{"compound": "Sc12GaAl3", "space_group": "P4/mmm, #123", "system": "neutral point defect V_{Sc} (site 3 of 5), supercell size: 32 atoms", "method": "PBEsol", "mean density of states in a window of roughly ±0.4 eV centred on EF [states/eV per atom]": 1.260}
{"compound": "YSc3Ni4", "space_group": "R-3m, #166", "method": "mTASK", "mean density of states in a window of roughly ±0.4 eV centred on EF [states/eV per atom]": 0.579}
{"compound": "Pt4Pd3Al", "space_group": "C2/m, #12", "method": "rMS-RPBEl", "mean density of states in a window of roughly ±0.4 eV centred on EF [states/eV per atom]": 0.917}
{"compound": "Y8GaGe3Te4", "space_group": "R-3m, #166", "system": "neutral point defect V_{Y} (next to 3 Ge and 3 Te), supercell size: 32 atoms", "method": "LDA", "mean density of states in a window of roughly ±0.4 eV centred on EF [states/eV per atom]": 0.582}
{"compound": "NiCu3", "space_group": "P4/mmm, #123", "system": "neutral point defect O_{i}, supercell size: 32 atoms", "method": "HSE06", "mean density of states in a window of roughly ±0.4 eV centred on EF [states/eV per atom]": 0.332}
{"compound": "Sc2Zn3Si", "space_group": "Fmmm, #69", "method": "HSE06", "mean density of states in a window of roughly ±0.4 eV centred on EF [states/eV per atom]": 0.445}
{"compound": "HfNb2AlC2", "space_group": "P6_3/mmc, #194", "system": "neutral point defect V_{Hf}, supercell size: 48 atoms", "method": "PBEsol", "mean density of states in a window of roughly ±0.4 eV centred on EF [states/eV per atom]": 0.299}
{"compound": "Sc5Sb4Bi", "space_group": "Immm, #71", "method": "LDA", "mean density of states in a window of roughly ±0.4 eV centred on EF [states/eV per atom]": 0.220}
{"compound": "Ti4GeSb7", "space_group": "Pm, #6", "system": "neutral point defect V_{Sb} (site 3 of 7), supercell size: 24 atoms", "method": "HISS", "mean density of states in a window of roughly ±0.4 eV centred on EF [states/eV per atom]": 0.347}
{"compound": "Ba6PtAu2P", "space_group": "R3", "method": "SG4", "mean density of states in a window of roughly ±0.4 eV centred on EF [states/eV per atom]": 0.778}
{"compound": "ZrTiSeTe3", "space_group": "Pm, #6", "method": "LDA", "mean density of states in a window of roughly ±0.4 eV centred on EF [states/eV per atom]": 0.441}
{"compound": "LaSnBi2", "space_group": "P4/mmm, #123", "method": "optB88-vdW", "mean density of states in a window of roughly ±0.4 eV centred on EF [states/eV per atom]": 0.653}
{"compound": "LaY4In5", "space_group": "P4/mmm", "system": "Sc substituting for Y (site 1 of 2), 1 in 16", "method": "PBEsol", "mean density of states in a window of roughly ±0.4 eV centred on EF [states/eV per atom]": 0.616}
{"compound": "Ti2Sn3Se10", "space_group": "P-1, #2", "method": "r²SCAN+D3(BJ)", "remark": "doubtful: this method may have relaxed the cell to another structure than the given one", "mean density of states in a window of roughly ±0.4 eV centred on EF [states/eV per atom]": 0.211}
{"compound": "G-phase Ti6Co7Al16", "system": "point defect Ir_{Co} (site 1 of 2), 1-in-7 replacement", "method": "PBEsol", "mean density of states in a window of roughly ±0.4 eV centred on EF [states/eV per atom]": 0.736}
{"compound": "SrRuO3", "space_group": "C2221", "method": "PBEsol", "mean density of states in a window of roughly ±0.4 eV centred on EF [states/eV per atom]": 0.603}
{"compound": "La2Pd4AgSb3", "space_group": "P-4m2", "method": "HISS", "mean density of states in a window of roughly ±0.4 eV centred on EF [states/eV per atom]": 0.278}
{"compound": "CoAl11", "space_group": "P-3m1", "system": "neutral Al vacancy (site 4 of 6), 48-atom cell", "method": "MS0", "remark": "doubtful: the cells may be in different spin or electronic states, so their differences needn't come from the stated change", "mean density of states in a window of roughly ±0.4 eV centred on EF [states/eV per atom]": 0.399, "spin polarisation of the electronic states near the Fermi level [%]": -7.25, "largest on-site spin moment [μ_B]": 1.337}
{"compound": "CaMg4Au2", "space_group": "P4_2/mnm, #136", "system": "neutral point defect Mg_{Au}, supercell size: 28 atoms", "method": "r²SCAN", "mean density of states in a window of roughly ±0.4 eV centred on EF [states/eV per atom]": 0.398}
{"compound": "SrRh2B2", "space_group": "Fddd, #70", "system": "point defect C_{B}, 1-in-12 replacement", "method": "PBEsol", "mean density of states in a window of roughly ±0.4 eV centred on EF [states/eV per atom]": 0.259}
{"compound": "Sr2Ag3In4Sn", "space_group": "P-4m2, #115", "method": "r²SCAN", "mean density of states in a window of roughly ±0.4 eV centred on EF [states/eV per atom]": 0.387}
{"compound": "Ag6SnSb", "space_group": "P4/mmm, #123", "system": "point defect Ga_{Sn}, 1-in-4 replacement", "method": "LDA", "mean density of states in a window of roughly ±0.4 eV centred on EF [states/eV per atom]": 0.289}
{"compound": "TiCoGe", "space_group": "P31m", "method": "PBEsol+SOC", "mean density of states in a window of roughly ±0.4 eV centred on EF [states/eV per atom]": 0.817, "largest on-site spin moment [μ_B]": 0.335, "largest magnitude of the atomic orbital moment μL [μ_B]": 0.018}
{"compound": "Mn3SnGe2", "space_group": "P6/mmm, #191", "system": "point defect Al_{Sn}, 1-in-6 replacement", "method": "AM05", "mean density of states in a window of roughly ±0.4 eV centred on EF [states/eV per atom]": 0.659, "spin polarisation of the electronic states near the Fermi level [%]": -9.52, "net spin magnetisation per cell [μ_B]": 35.4, "largest on-site spin moment [μ_B]": 2.285}